O interstitial defect near the SiO2–GaN(1-100) interface, 0.5 Å into the amorphous SiO2 from interface 1, bonded to 2 Si at charge 0; TASK (remark: one site in one model; shallow levels aren't counted; the defect moves or rebonds away from this site); equilibrium defect charge state across the full band gap of GaN: 0.00 e
an N dangling bond (backed by two Si and one Ga) with added H near the interface of Si3N4 on the polar faces of GaN, 1.4 Å into the amorphous Si3N4 from interface 1, the Ga face, (0001), of GaN against Si3N4; DFT (r2SCAN) (remark: one site in one model; shallow levels aren't counted; a lower structure may be missing; a form with H as a separate proton is probably lower); equilibrium defect charge state across the full band gap of GaN: 0.00 e
Ga dangling bond (backed by three N) with Mg in place of the Ga near the interface of HfO2 on GaN(0001), 0.7 Å deep in GaN, interface 1, Ga-face (0001) GaN/HfO2; HISS (remark: one site in one model; shallow levels aren't counted); equilibrium defect charge state across the full band gap of GaN: 0.00 e